Calculations on neutral Zn_i in Zn6SSe2Te3 (space group No. 156) (36-atom cell, from the pure elements) with HSE (remark: doubtful: it includes the strain energy of another functional's geometry) yield a formation energy of 2.10 eV. Calculations on neutral Se_Te (next to 1 Cd and 3 Hg) in Cd2Hg4Se3Te3 (space group No. 8) (36-atom cell) with rev-vdW-DF2 yield a computed gap between filled and empty levels of 0.000 eV. With GGA-PBEsol, we obtain for Li2BaSrSb2 (space group No. 164) a volume of 28.8 Å³/atom. Calculations on Ca3MgB16 (space group No. 6) with r²SCAN yield a mean distance from Mg to its 11 nearest neighbours of 2.680 Å and a mean distance from Ca to its 11 nearest neighbours of 2.726 Å. With TASK, we obtain for a thin film exposing the (110) face of KNa2P (about 8 Å thick (on the ordered crystal's own axes)) an ionization energy of 2.49 eV. With r²SCAN, we obtain for the (11-20) HgBiAs surface (space group No. 156) (8.2 Å film) a mean distance to the nearest neighbour of 2.768 Å, a distance between the film's outermost nuclei of 6.767 Å and a shortest distance between two atoms of 2.593 Å. With r²SCAN, we obtain for Ti3Ir2NiGa2Si (space group Amm2) a mean distance from Si to its 12 nearest neighbours of 2.733 Å. With LDA, we obtain for neutral V_Ge in Y6Ge2SbSe3 (space group No. 2) (36-atom cell, from the pure elements) (remark: doubtful: it includes the strain energy of another functional's geometry) a formation energy of 2.89 eV.